{"compound": "orthorhombic ReTa3S6Se2", "space_group": "#44", "system": "+3% biaxial strain in the (010) plane", "method": "HISS", "calculated band gap [eV]": 0.0}
{"compound": "orthorhombic Zn4CdSeTe4", "space_group": "#44", "method": "HSE06", "calculated band gap [eV]": 1.9}
{"compound": "tetragonal AgH4WNSe4", "space_group": "#82", "system": "on the lattice of AgH4WNS4", "method": "r2SCAN+D3(BJ)", "calculated band gap [eV]": 1.3}
{"compound": "trigonal Zn5MgS5Se", "space_group": "#156", "method": "HSE06", "calculated band gap [eV]": 2.8}
{"compound": "tetragonal NiLaGeN", "space_group": "#129", "method": "optB88-vdW", "calculated band gap [eV]": 0.0}
{"compound": "monoclinic C2HgN2Se2", "space_group": "#12", "system": "at 0.5 GPa", "method": "LDA", "calculated band gap [eV]": 1.6}
{"compound": "In5GaP4Sb2", "space_group": "Pmm2", "method": "HSE06", "calculated band gap [eV]": 0.6}
{"compound": "monoclinic cobalt chromium selenide CoCr2Se4", "space_group": "#12", "system": "+1.5% biaxial strain in the (001) plane", "method": "HSE06", "calculated band gap [eV]": 0.0}
{"compound": "trigonal SiSn", "space_group": "#164", "method": "GLLB-SC", "remark": "doubtful", "calculated band gap [eV]": 0.6}
{"compound": "tetragonal Ga2Se2Te", "space_group": "#109", "method": "optB88-vdW", "remark": "doubtful: the result may owe much to the strain of another method's geometry", "calculated band gap [eV]": 1.6}
{"compound": "MgGa2Se2S2", "space_group": "C2", "system": "on the lattice of MgAl2Se2S2", "method": "HSE06", "calculated band gap [eV]": 2.7}
{"compound": "monoclinic magnesium germanium phosphide", "space_group": "#8", "experimental value": "MgGeP2 (sphalerite, F-43m): band gap 2.0 eV", "method": "PBEsol", "calculated band gap [eV]": 0.0}
{"compound": "tetragonal lanthanum thallium selenide La5TlSe4", "space_group": "#87", "method": "vdW-DF-C09", "calculated band gap [eV]": 0.0}
{"compound": "orthorhombic scandium(III) telluride", "space_group": "#70", "method": "HSE06", "calculated band gap [eV]": 0.4}
{"compound": "Ba2TaO4", "space_group": "I4/mmm", "system": "+1.6% uniaxial strain along [001], other dimensions held", "method": "PBEsol", "calculated band gap [eV]": 0.0}
{"compound": "orthorhombic Cd4SSe2Te", "space_group": "#38", "method": "GW (G0W0 from r2SCAN)", "calculated band gap [eV]": 1.1}